Simulation summary

Compound  Space group  Theory  Mean separation ⟨d⟩ between chlorine and its 14 closest neighbors [Å]
monoclinic Ba2CN2Cl2  C2/m  r2SCAN  3.604